Computed values

* SmNiIn intermetallic (P-62m): r2SCAN mean on-site interatomic force constant (IFC) for Sm 88 N/m, mean on-site interatomic force constant (IFC) for Ni 60 N/m, mean on-site interatomic force constant (IFC) for In 97 N/m
* La2CoCrO6 (lanthanum cobalt chromium oxide) (R-3): r²SCAN+U mean on-site interatomic force constant (IFC) for La 181 N/m, mean on-site interatomic force constant (IFC) for Co 411 N/m, mean on-site interatomic force constant (IFC) for Cr 356 N/m, mean on-site interatomic force constant (IFC) for O 182 N/m
* Cd5ZnO6 (cadmium zinc oxide) (C2/m): r2SCAN mean on-site interatomic force constant (IFC) for Cd 139 N/m, mean on-site interatomic force constant (IFC) for Zn 90 N/m, mean on-site interatomic force constant (IFC) for O 110 N/m
* Tm3PbC (thulium lead carbide) (Pm-3m): r2SCAN mean on-site interatomic force constant (IFC) for Tm 128 N/m, mean on-site interatomic force constant (IFC) for Pb 76 N/m, mean on-site interatomic force constant (IFC) for C 152 N/m
* MnGa2S4 (C2/c): r2SCAN mean on-site interatomic force constant (IFC) for Mn 68 N/m, mean on-site interatomic force constant (IFC) for Ga 183 N/m, mean on-site interatomic force constant (IFC) for S 141 N/m
* Ba4LaMn3O12 (barium lanthanum manganese oxide) (R-3m): r²SCAN+U mean on-site interatomic force constant (IFC) for Ba 71 N/m, mean on-site interatomic force constant (IFC) for La 182 N/m, mean on-site interatomic force constant (IFC) for Mn 394 N/m, mean on-site interatomic force constant (IFC) for O 150 N/m
* Rb2Ba6Sb5HO (I4/mcm): r²SCAN+rVV10 mean on-site interatomic force constant (IFC) for Rb 24 N/m, mean on-site interatomic force constant (IFC) for Ba 64 N/m, mean on-site interatomic force constant (IFC) for Sb 65 N/m, mean on-site interatomic force constant (IFC) for O 76 N/m, mean on-site interatomic force constant (IFC) for H 25 N/m
* MgIn (P4/mmm): r2SCAN mean on-site interatomic force constant (IFC) for Mg 44 N/m, mean on-site interatomic force constant (IFC) for In 52 N/m
* La2SiO4Se (Pbcm): r2SCAN mean on-site interatomic force constant (IFC) for La 167 N/m, mean on-site interatomic force constant (IFC) for Si 709 N/m, mean on-site interatomic force constant (IFC) for O 258 N/m, mean on-site interatomic force constant (IFC) for Se 74 N/m
* ordered Ba0.25Sr0.75S (Cmmm): r²SCAN+rVV10 mean on-site interatomic force constant (IFC) for Ba 93 N/m, mean on-site interatomic force constant (IFC) for Sr 79 N/m, mean on-site interatomic force constant (IFC) for S 76 N/m
* Gd(SeO3)Cl (Pnma): r2SCAN mean on-site interatomic force constant (IFC) for Gd 203 N/m, mean on-site interatomic force constant (IFC) for Se 544 N/m, mean on-site interatomic force constant (IFC) for Cl 52 N/m, mean on-site interatomic force constant (IFC) for O 229 N/m
* neighborite (NaMgF3): r2SCAN mean on-site interatomic force constant (IFC) for Na 53 N/m, mean on-site interatomic force constant (IFC) for Mg 214 N/m, mean on-site interatomic force constant (IFC) for F 111 N/m
* Ga(IO3)3 (P6_3): r2SCAN mean on-site interatomic force constant (IFC) for Ga 253 N/m, mean on-site interatomic force constant (IFC) for I 590 N/m, mean on-site interatomic force constant (IFC) for O 228 N/m
* Ba3Al2Ge2 (barium aluminum germanide) (Immm): r2SCAN mean on-site interatomic force constant (IFC) for Ba 50 N/m, mean on-site interatomic force constant (IFC) for Al 92 N/m, mean on-site interatomic force constant (IFC) for Ge 71 N/m
* AgGeO(AsO4) (C2/c): r2SCAN mean on-site interatomic force constant (IFC) for Ag 85 N/m, mean on-site interatomic force constant (IFC) for Ge 368 N/m, mean on-site interatomic force constant (IFC) for As 728 N/m, mean on-site interatomic force constant (IFC) for O 259 N/m
* SnSi2S6 (C2/c): r2SCAN mean on-site interatomic force constant (IFC) for Sn 217 N/m, mean on-site interatomic force constant (IFC) for Si 297 N/m, mean on-site interatomic force constant (IFC) for S 158 N/m
* Mg5Ni3O8 (magnesium nickel oxide) (R-3m): r²SCAN+U mean on-site interatomic force constant (IFC) for Mg 188 N/m, mean on-site interatomic force constant (IFC) for Ni 206 N/m, mean on-site interatomic force constant (IFC) for O 194 N/m
* La3WO6(BO3) (P6_3): r2SCAN mean on-site interatomic force constant (IFC) for La 188 N/m, mean on-site interatomic force constant (IFC) for W 663 N/m, mean on-site interatomic force constant (IFC) for B 612 N/m, mean on-site interatomic force constant (IFC) for O 233 N/m
* SnSe3 (tin selenide) (P2_1/m): r²SCAN+rVV10 mean on-site interatomic force constant (IFC) for Sn 69 N/m, mean on-site interatomic force constant (IFC) for Se 101 N/m
* Sr3ZnPdO6 (strontium zinc palladium oxide) (R-3c): r2SCAN mean on-site interatomic force constant (IFC) for Sr 126 N/m, mean on-site interatomic force constant (IFC) for Zn 104 N/m, mean on-site interatomic force constant (IFC) for Pd 637 N/m, mean on-site interatomic force constant (IFC) for O 160 N/m
* LaAuO (P4/nmm): r2SCAN mean on-site interatomic force constant (IFC) for La 182 N/m, mean on-site interatomic force constant (IFC) for Au 29 N/m, mean on-site interatomic force constant (IFC) for O 136 N/m
* ordered SrSe0.8S0.2 (I4/mmm): r²SCAN+rVV10 mean on-site interatomic force constant (IFC) for Sr 79 N/m, mean on-site interatomic force constant (IFC) for Se 79 N/m, mean on-site interatomic force constant (IFC) for S 66 N/m
* Co2TiSi (Fm-3m): r2SCAN mean on-site interatomic force constant (IFC) for Co 160 N/m, mean on-site interatomic force constant (IFC) for Ti 234 N/m, mean on-site interatomic force constant (IFC) for Si 168 N/m
* PtAg3 intermetallic (Pm-3m): r2SCAN mean on-site interatomic force constant (IFC) for Pt 111 N/m, mean on-site interatomic force constant (IFC) for Ag 102 N/m